{"formula": "FeCo2", "sg": "#164", "case": "(0001) slab, 6.2 Å film", "xc": "DFT-PBE", "mean nearest-neighbour distance [Å]": 2.495, "z_max − z_min of the slab's atomic positions [Å]": 4.057, "shortest interatomic distance [Å]": 2.495}
{"formula": "HfCoNiSi2", "sg": "I-4m2", "case": "(100) surface, 5.6 Å film", "xc": "DFT-PBE", "mean nearest-neighbour distance [Å]": 2.334, "z_max − z_min of the slab's atomic positions [Å]": 4.200, "shortest interatomic distance [Å]": 2.189}
{"formula": "rock-salt CsCl", "sg": "Fm-3m", "case": "(001) surface, 14.2 Å film", "xc": "DFT-PBE", "mean nearest-neighbour distance [Å]": 3.497, "z_max − z_min of the slab's atomic positions [Å]": 10.57, "shortest interatomic distance [Å]": 3.494}
{"formula": "Hf4N3", "sg": "#160", "case": "(11-20) slab, 8.0 Å film", "xc": "DFT-PBE", "mean nearest-neighbour distance [Å]": 2.140, "z_max − z_min of the slab's atomic positions [Å]": 6.414, "shortest interatomic distance [Å]": 2.036}